Computed values

DFT-r2SCAN gives orthorhombic Y3HfP4 (Cmmm) an yttrium 4d occupation number per atom of 2.0, a hafnium 5d occupation number per atom of 2.8, a phosphorus 3p occupation number per atom of 3.9 and a centroid of the occupied P 3p PDOS (EF = 0) of -3.22 eV.

DFT-HSE06 gives monoclinic AuSc2NpO8 (C2/m) a theoretical direct band gap of 2.38 eV, a theoretical energy gap including spin-orbit interaction of 2.19 eV and a theoretical minimum vertical band gap in the presence of SOC of 2.22 eV.

DFT-r2SCAN predicts that tetragonal Y2NiN2 (I4/mmm) has a real part ε1 of the complex permittivity for 633 nm light of 1.5 and an ε″(633 nm) of 5.7.

DFT-r2SCAN predicts that tetragonal Ba2NiPd3Sn4 (P-4m2) has a (ρλ)_max (worst transport axis) of 39.1 ×10⁻¹⁶ Ω m².

DFT-r2SCAN gives Y2Pd3GaSi4 (P-4m2) an avg. Im ε_inter for λ from 800 to 2500 nm of 24.

DFT-r2SCAN gives tetragonal Sc2MgNb (P4/mmm) an ε2 at 3 eV excluding the intraband (Drude) term of 11 and an ε2 at 5 eV excluding the intraband (Drude) term of 7.2.

r2SCAN+U+rVV10 predicts that tetragonal KAgMnI4 (I-4) has an electron DOS mass mde of 0.56 m_e, a conduction band effective density of states Nc at 300 K of 1.1e+19 per cm³, an energy difference from the first conduction band to the next with the same spin of 0.26 eV, an effective mass of holes of 3.8 m_e, a mdh* of 4.4 m_e and a Nv at 300 K of 2.3e+20 per cm³.

DFT-r2SCAN gives Cr3GaC2 (P63/mmc) a mean atomic volume of 10.9 A^3/atom.

DFT-HSE06 predicts that monoclinic Li2FeF5 (C2/c) has a theoretical direct band gap of 4.98 eV.

r2SCAN+U gives orthorhombic NaCrTiO4 (Imma) a mean atomic volume of 11.3 A^3/atom.

DFT-r2SCAN predicts that Hf3Co2In3 (P-62m) has a Co spin moment magnitude (with SOC) of 1.21 Bohr magnetons.

DFT-HSE06 gives rhombohedral Sr7Y6SF30 (R-3) a theoretical direct band gap of 6.75 eV and a theoretical energy gap including spin-orbit interaction of 6.73 eV.

DFT-r2SCAN gives hexagonal LuCuIn (P-62m) a reflectivity (450 nm) of 51 %, a reflectivity (550 nm) of 56 %, a reflectivity (633 nm) of 58 % and a reflectivity (650 nm) of 59 %.

DFT-r2SCAN predicts that Sc2Pd3Ge2 (C2/m) has a ΔHf of -0.83 eV per atom.

DFT-r2SCAN gives orthorhombic Ni2PdGe2 (Immm) an absorption cross section per particle volume (C_abs/V) for a small sphere immersed in water, 400 to 700 nm of 18 μm²/μm³ and an absorption cross section per particle volume (C_abs/V) for a small sphere immersed in water, 700 to 1350 nm of 6.4 μm²/μm³.

r2SCAN+U+rVV10 gives tetragonal HgCoCl4 (P-42c) a conduction-band effective mass of 0.42 m_e.

DFT-HSE06 gives orthorhombic NaCl·H2O (Pmma) a theoretical direct band gap of 6.63 eV and a theoretical energy gap including spin-orbit interaction of 6.57 eV.

DFT-r2SCAN predicts that trigonal Y3As2S (P-3m1) has a minimum Y–As interatomic distance of 2.84 angstrom and a minimum Y–S interatomic distance of 2.86 angstrom.

DFT-r2SCAN predicts that orthorhombic LaPd2Sn3 (Pbcm) has an orbital-resolved DOS at EF for La 5d (eV⁻¹ per La atom) of 0.52, an orbital-resolved DOS at EF for La 4f (eV⁻¹ per La atom) of 0.089, an orbital-resolved DOS at EF for Pd 4d (eV⁻¹ per Pd atom) of 0.18, an orbital-resolved DOS at EF for Sn 5s (eV⁻¹ per Sn atom) of 0.051 and an orbital-resolved DOS at EF for Sn 5p (eV⁻¹ per Sn atom) of 0.33.

DFT-r2SCAN predicts that tetragonal ThNi2Sn2 (P4/nmm) has a mean atomic volume of 19.7 A^3/atom.

r2SCAN+rVV10 predicts that monoclinic cupric fluoborate (Cu(BF4)2) (C2/m) has an elastic constant C11 of 28.5 GPa, an elastic constant C12 of 11.7 GPa, an elastic constant C13 of 18.0 GPa, an elastic constant C22 of 18.1 GPa, an elastic constant C23 of 19.2 GPa and an elastic constant C33 of 52.4 GPa.

DFT-r2SCAN gives tetragonal Ca2PtGa12 (P4/mmm) an ε2 at 3 eV excluding the intraband (Drude) term of 19 and an ε2 at 5 eV excluding the intraband (Drude) term of 6.4.

r2SCAN+rVV10 predicts that Ag2MnGeTe4 (Pmn21) has a rigidity modulus of 13.0 GPa, a modulus of elasticity in tension of 35.4 GPa, a Poisson's coefficient ν of 0.37, a mass per unit volume of 5.77 g/cm^3, a bulk modulus −V(∂P/∂V) of 44.2 GPa and an AU of 0.31.

DFT-r2SCAN gives hexagonal Hf3Pd2Zn3 (P-62m) a plasma energy of 4.01 eV, a r.m.s. Fermi speed of 3.89 ×10⁵ m/s, a ρ0 × λ of 12.6 ×10⁻¹⁶ Ω m², a min. plasma freq. of 3.08 eV, a maximum plasma energy ħω_p of 5.40 eV and a ρλ along the most favorable axis of 7.06 ×10⁻¹⁶ Ω m².